{"compound": "CuAlHfTiO₆", "space_group": "R3", "method": "SevenNet-l3i5 (machine-learned potential)", "volume [Å³ per atom]": 10}
{"compound": "Ga₃AlO₆", "space_group": "Cm", "system": "at 7.5 gigapascals", "method": "GFN1-xTB (tight binding)", "volume [Å³ per atom]": 10}
{"compound": "Zr₄CSb₄", "space_group": "I4/mmm", "method": "DFT-LDA", "volume [Å³ per atom]": 29}
{"compound": "HfTiSiGe", "space_group": "Pm", "system": "under biaxial strain of -3% in the (001) plane", "method": "GGA-PBEsol", "volume [Å³ per atom]": 16}